Calculated properties

formula & case & theory & remark & result \\
\hline
InGaZnO₄ in the amorphous state & O atom (neighbours Ga at 1.98 Å (which has 4 O), In at 2.10 Å (5 O), Zn at 2.14 Å (4 O), In at 2.18 Å (5 O); 2.45 Å from the defect) at interstitial H (charge -1; as H on metal; nearest metals Zn at 1.7 Å, Ga at 1.8 Å, Zn at 2.7 Å, Ga at 2.9 Å and Zn at 3.0 Å) & LAK ΔSCF on r2SCAN geometries & not checked against measurements; a learned potential made the glass; usually not the lowest form at this charge; without the cell's charged background, about 0.2 eV higher per unit of positive charge & O 1s core-level binding energy shift relative to the O average in the defect-free film -0.13 eV \\
alpha-quartz silicon dioxide & nearest-neighbor Va_{O}–Al_{Si} pair, charge +1, atom: O with 3 Si at 1.77 to 1.82 Å, 1.8 Å from the defect & PBEsol ΔSCF on r2SCAN geometries & such values missed their lab check; an unsure alignment & O 1s core-level shift relative to the perfect crystal 2.91 eV \\